Computed values

## PdY₂Ge [No. 38]
PBEsol results
heat of formation: -0.93 eV/atom

## VNb₂TaC₄ [No. 156], on the lattice of TaNb2SiC4
r2SCAN+rVV10 results
average DOS within approximately ±0.2 eV of the Fermi level: 0.373 states/eV per atom